DFT results

Task: estimate the HSE06 on r2SCAN geometries result for an O atom (bonded to 2 In and 2 Zn at 1.97 to 2.24 Å) in amorphous-phase InGaZnO4 (non-defective cell, melt-quench realization 1) (remark: such values missed their lab check; a learned potential made the glass).
Answer: quadrupole coupling C_Q of ¹⁷O -3.53 MHz